Calculated properties

LDA predicts that a L21 UNi2In(110) slab (film thickness 6.8 Å) has a density of states N(E) averaged over approximately EF ± 0.2 eV of 1.967 states/eV per atom, a spin polarization near the Fermi level of 58.64 % and a maximum spin magnetic moment on a single atom of 1.844 μB.

r2SCAN+SOC predicts that a Co1 Ni4(110) slab (I4/m) (film thickness 3.9 Å) has a density of states N(E) averaged over approximately EF ± 0.2 eV of 0.930 states/eV per atom, a maximum spin magnetic moment on a single atom of 2.042 μB and a maximum absolute site-resolved orbital moment m_orb of 0.067 μB.

LDA gives the (100) surface of CoNiInSb (P21) (14.6 Å film) a density of states N(E) averaged over approximately EF ± 0.2 eV of 0.703 states/eV per atom.

HSE06 predicts that a La2 Zn2 Zr3(11-20) slab (R3m) (film thickness 12.7 Å) has a density of states N(E) averaged over approximately EF ± 0.2 eV of 0.682 states/eV per atom.

MVS gives the (100) surface of Pd5Au (C2/m) (9.0 Å film) a density of states N(E) averaged over approximately EF ± 0.2 eV of 1.885 states/eV per atom.

r2SCAN predicts that a Bi1 Zr1(100) slab (P4/nmm) (film thickness 11.9 Å) has a density of states N(E) averaged over approximately EF ± 0.2 eV of 0.545 states/eV per atom.

r2SCAN gives the (110) surface of Mg3Pd2In (P4/mmm) (8.7 Å film) a density of states N(E) averaged over approximately EF ± 0.2 eV of 0.429 states/eV per atom.

PBEsol gives Ga2 Nb2 Ti1 (P4/mbm) a density of states N(E) averaged over approximately EF ± 0.2 eV of 0.786 states/eV per atom, a G_VRH of 104.9 GPa, a VRH Young's modulus of 259.8 GPa, a C11 of 287.2 GPa, a C12 of 90.48 GPa and a C13 of 118.2 GPa.

r2SCAN gives a (111)-oriented film of H2 Ta1 (≈10-Å-thick layer) (remark: doubtful: the average over energy may be far from the value at the Fermi level itself, and can even change the other way) a density of states N(E) averaged over approximately EF ± 0.2 eV of 0.443 states/eV per atom.

PBEsol predicts that a Cu1 Ni2 Ru1(11-20) slab (P-6m2) (film thickness 5.1 Å) has a density of states N(E) averaged over approximately EF ± 0.2 eV of 1.455 states/eV per atom, a spin polarization near the Fermi level of -22.53 % and a maximum spin magnetic moment on a single atom of 0.588 μB.

r2SCAN+D3(BJ) gives a sheet of Mo3VSe7Te (Cm) (1 layer) a density of states N(E) averaged over approximately EF ± 0.2 eV of 0.490 states/eV per atom.

PBEsol predicts that a Fe8 Ga1(110) slab (I4/mmm) (film thickness 11.9 Å) has a density of states N(E) averaged over approximately EF ± 0.2 eV of 1.090 states/eV per atom, a spin polarization near the Fermi level of -9.17 % and a maximum spin magnetic moment on a single atom of 2.456 μB.

r2SCAN gives Al1 Na1 Si1 (P4/nmm) a density of states N(E) averaged over approximately EF ± 0.2 eV of 0.105 states/eV per atom.

vdW-DF-cx gives a Cu3 Sr1(11-20) slab (R-3m) (film thickness 4.2 Å) a density of states N(E) averaged over approximately EF ± 0.2 eV of 0.391 states/eV per atom.

LDA gives the (10-10) surface of AuBi2Sb (R-3m) (3.7 Å film) (remark: doubtful) a density of states N(E) averaged over approximately EF ± 0.2 eV of 0.430 states/eV per atom.

HSE06 predicts that B2 Co3 Mn1 (Fmm2) has a density of states N(E) averaged over approximately EF ± 0.2 eV of 0.208 states/eV per atom, a spin polarization near the Fermi level of -25.20 % and a maximum spin magnetic moment on a single atom of 3.364 μB.

r2SCAN predicts that a (100)-oriented film of B2 C1 Ni2 Sc1 (around 8 Å in thickness, indices relative to the ordered structure's axes, outermost Ni exchanged for Co) has a density of states N(E) averaged over approximately EF ± 0.2 eV of 0.440 states/eV per atom.

r2SCAN+D3(BJ) predicts that an Ag3 Y4 Zn1(110) slab (P4/mmm) (film thickness 12.6 Å) has a density of states N(E) averaged over approximately EF ± 0.2 eV of 0.815 states/eV per atom.

BEEF-vdW gives a Ni1 Si1 Ta1(10-10) slab (P-62m) (film thickness 5.3 Å) a density of states N(E) averaged over approximately EF ± 0.2 eV of 0.945 states/eV per atom.

r2SCAN gives Co1 Rh2 Se6 (C2/m) a density of states N(E) averaged over approximately EF ± 0.2 eV of 0.292 states/eV per atom.

MS0 gives the (010) surface of Ta2Ni5 (Ibam) (10.9 Å film) a density of states N(E) averaged over approximately EF ± 0.2 eV of 0.919 states/eV per atom.

LDA gives a Pd2 Sr1 Zr1(110) slab (P4/mmm) (film thickness 9.6 Å) a density of states N(E) averaged over approximately EF ± 0.2 eV of 0.707 states/eV per atom.

r2SCAN+D4 gives an Al1 La2 Si1(100) slab (P2_1/m) (film thickness 11.7 Å) a density of states N(E) averaged over approximately EF ± 0.2 eV of 1.121 states/eV per atom.

LDA gives S2 Se2 Sn1 Zr1 (Cm) a density of states N(E) averaged over approximately EF ± 0.2 eV of 0.222 states/eV per atom.

r2SCAN+rVV10 gives Pt2Al3 (P-3m1) a density of states N(E) averaged over approximately EF ± 0.2 eV of 0.165 states/eV per atom.

SG4 predicts that a Pd1 Si2 Zr2(100) slab (Immm) (film thickness 7.6 Å) has a density of states N(E) averaged over approximately EF ± 0.2 eV of 0.826 states/eV per atom.

r2SCAN gives a (10-10) film of Mg3Sc3Pd2Au (about 12 Å thick (on the ordered crystal's own axes), with In for the outermost Mg) a density of states N(E) averaged over approximately EF ± 0.2 eV of 0.731 states/eV per atom.

HSE06 gives Ba1 Mg5 Pt2 (Immm) a density of states N(E) averaged over approximately EF ± 0.2 eV of 0.460 states/eV per atom.

r2SCAN gives the (100) surface of ZrCoGe (P4/nmm) (7.6 Å film) a density of states N(E) averaged over approximately EF ± 0.2 eV of 0.671 states/eV per atom.

SOGGA gives the (101) surface of Cu8Si (I4/mmm) (13.1 Å film) a density of states N(E) averaged over approximately EF ± 0.2 eV of 0.297 states/eV per atom.

PBEsol predicts that a Ni3 Rh1(111) slab (Pm-3m) (film thickness 4.1 Å) has a density of states N(E) averaged over approximately EF ± 0.2 eV of 1.613 states/eV per atom, a spin polarization near the Fermi level of -60.77 %, a maximum spin magnetic moment on a single atom of 0.909 μB, an E_MAE (easy axis > 0) of 0.160 meV atom⁻¹, a magnetocrystalline anisotropy constant times film thickness, K·t (positive for an easy axis) of 0.936 mJ/m² and an orbital moment m_orb of the most strongly magnetic element of 0.052 μB.

BEEF-vdW predicts that a B1 N1 Zr2(001) slab (Cmcm) (film thickness 8.0 Å) has a density of states N(E) averaged over approximately EF ± 0.2 eV of 0.601 states/eV per atom.